Calculated properties

ωB97M-V//ωB97X-D3(BJ) predicts that dissociative electron ionisation of an isolated SnCl<sub>3</sub>(NC<sub>4</sub>H<sub>8</sub>) molecule giving neutral SnCl<sub>2</sub>(NC<sub>4</sub>H<sub>8</sub>), Cl⁺ and 2 outgoing electrons (ligand: pyrrolidino) (remark: not checked against measurements) has a thermochemical threshold at 0 K of 16.16 eV. PBE0-D3(BJ)//ωB97X-D3(BJ) gives the gas-phase dissociative electron attachment e⁻ + nacnac → CH3NC(CH3)CHC(CH3)N + CH3⁻ (parent molecule: the neutral radical of the N,N'-dimethyl-2,4-pentanediiminato ligand) (remark: not checked against measurements) a thermochemical threshold at 0 K of 3.05 eV. ωB97M-V//ωB97X-D3(BJ) gives the gas-phase electron-impact dissociative ionization e + RuI<sub>2</sub>(CO) → RuI<sub>2</sub>⁺ + CO + 2e (remark: not checked against measurements; a ground state's spin is unsure) a thermochemical threshold at 0 K of 10.46 eV. r2SCAN-D4//ωB97X-D3(BJ) predicts that the dissociative attachment of a free electron to BiF<sub>4</sub> (gas phase, products BiF<sub>3</sub>⁻ and F) (remark: not checked against measurements) has a thermochemical threshold at 0 K of -0.26 eV. r2SCAN-D4//ωB97X-D3(BJ) gives O-atom loss on electron ionization of gaseous BiOF (products: BiF⁺ + O + 2 e⁻) (remark: not checked against measurements) a thermochemical threshold at 0 K of 12.15 eV. CCSD(T)//ωB97X-D3(BJ) gives the gas-phase DEA channel Sn(SH)<sub>2</sub> + e⁻ → Sn(SH)⁻ + SH (remark: not checked against measurements) a thermochemical threshold at 0 K of 1.90 eV. ωB97M-V//ωB97X-D3(BJ) predicts that the gas-phase dissociative electron attachment e⁻ + RhCp(CO)(SMe2) → Rh(CO)(SMe2)⁻ + Cp (remark: not checked against measurements) has a thermochemical threshold at 0 K of 2.62 eV. PBE0-D3(BJ)//ωB97X-D3(BJ) predicts that gas-phase formation of the bare Te⁺ ion via e⁻ + Te(NH<sub>2</sub>) → Te⁺ + NH<sub>2</sub> + 2e⁻ (remark: not checked against measurements) has a thermochemical threshold at 0 K of 11.25 eV.